DFT results

Task: estimate the PBEsol result for a neutral vacancy on the W sublattice (V_{W}) in hexagonal TaWN2 (space group P-6m2) (supercell of 36 atoms).
Answer: average nearest-neighbor outward relaxation at the defect site 0.055 Å and maximum host-atom displacement Δr_max 0.122 Å

Task: estimate the PBE result for a neutral Zn-on-Mg antisite (site 3 of 3) in Mg5Zn2O7 (space group P-1) (28-atom cell).
Answer: average nearest-neighbor outward relaxation at the defect site 0.030 Å and maximum host-atom displacement Δr_max 0.032 Å

Q: What does PBE give for a neutral Hf-on-Zr antisite (Hf_{Zr}) in monoclinic HZO (space group P21/m) (supercell of 24 atoms)?
A: The average nearest-neighbor outward relaxation at the defect site is -0.014 Å and the maximum host-atom displacement Δr_max is 0.016 Å.

Task: estimate the PBE result for a neutral vacancy on the Si sublattice (V_{Si}) (next to 2 Si and 2 Sn) in tetragonal SnSi3 (space group P-4m2) (supercell of 32 atoms).
Answer: average nearest-neighbor outward relaxation at the defect site -0.183 Å and maximum host-atom displacement Δr_max 0.453 Å